First-principles data

compound, space group, case, functional, computed bandgap energy [eV]
SrIn₂I₄ (strontium indium iodide), C2/m, -, HSE06, 3.14
Ca3Pd, -, "(010) film, about 10 Å thick, with La for the outermost Ca", HSE06, 0.00
ordered Mg₀.₅Zn₀.₅Ga₂Se₃Te, C2, -, PBEsol, 0.87
Sr2Ga2TaNbO10, P-1, -, HSE06, 4.88